Simulation summary

* Fe3As2 [P-6m2]: r²SCAN+rVV10 formation enthalpy -0.01 eV/atom
* ZnSiO3 (zinc metasilicate) [Fmmm]: r²SCAN total magnetic moment per atom 0.00 Bohr magnetons per atom
* Cs2S2 [Immm]: AFQMC on cohesion (with the RPA's size correction) E_coh (AFQMC) 3.04 eV/atom, relative correlation contribution to the cohesive energy 42 %
* MoMn3Ga2C2 [P3m1]: r²SCAN calculated band-gap energy 0.00 eV
* Ag3SbO3 [R-3]: r²SCAN+rVV10 calculated band-gap energy 0.00 eV
* GeNb2O7 [P-1]: r²SCAN+rVV10 density ρ 5.97 g/cc, decomposition energy ΔEd (compound minus competing phases) 30 meV/atom, cohesive energy per atom 6.35 eV/atom
* Li8Mn3Ge4O15 [Cm]: HSE06 calculated band-gap energy 2.67 eV
* Ti2Zn3Ge [P6_3/mmc]: r²SCAN total magnetic moment per atom 0.00 Bohr magnetons per atom